Computed values

1. cubic AuGaZr (F-43m): GGA-PBEsol shear modulus (Hill average) 52.65 GPa, Young's modulus (Hill average) 139.2 GPa, elastic constant C11 180.2 GPa, elastic constant C12 105.6 GPa, elastic constant C44 66.32 GPa
2. Cs2BaSrCl6 (P4/m): PET-OMat-S+D3(BJ) (machine-learned potential) shear modulus (Hill average) 7.80 GPa, Young's modulus (Hill average) 20.68 GPa, highest zone-centre vibration of the computed cell 229.0 cm⁻¹, Poisson's ratio (Hill average) 0.325, longitudinal speed of sound in a polycrystal 3.109 km/s, transverse speed of sound in a polycrystal 1.584 km/s